Simulation summary

diamond cubic Si in Fd-3m, Au on Si's site next to interstitial H, charge 0, spin 1, about Cs symmetry, nucleus: Si with 4 Si at 2.36 to 2.37 Å, 6.01 Å from the atom with the most spin, mean of 2 alike
functional: HSE06
remark: the ground state is unsure
integrated spin magnetization in the atom's Voronoi volume: 0.032 electrons
atomic s spin population ρ<sub>s</sub> (PAW sphere): 0.003 electrons
PAW-sphere p spin population of the atom: 0.013 electrons
integrated d spin density inside the atomic PAW sphere: 0.001 electrons